Calculated properties

We ran GGA-PBEsol on the band of the C-O stretch of O bonded to C and W (mixed with the antisymmetric deformation of CH3 bonded to C; the higher in wavenumber of 2 such; one mode per cell) at the reacting site after the step Ru(dmbd)(CO)3 → Ru(dmbd)(CO)2* + CO* (dmbd = 2,3-dimethylbutadiene) on W(110) (clean) (1.1 nm² supercell) (remark: such values missed their lab check in r2SCAN+rVV10; the product may have lower forms) and found that its harmonic vibrational frequency is 1391 cm^-1.